At the r2SCAN+rVV10 level, the (30-1) face of monoclinic Ba3Ge2N2 (space group P21/m) shows a γ_surf of 0.71 J/m^2.

At the r2SCAN+rVV10 level, the (1-10) surface of Li2Pt2Sn (space group P-1) shows a γ_surf of 1.01 J/m^2.

At the DFT (r2SCAN) level, the (10-11) face of rhombohedral magnesium indium sulfide (MgIn5S8) (space group R-3m) shows a γ_surf of 0.24 J/m^2.

At the DFT (r2SCAN) level, the (110) surface of Mo3Mn3C (space group Fd-3m) shows a γ_surf of 2.60 J/m^2.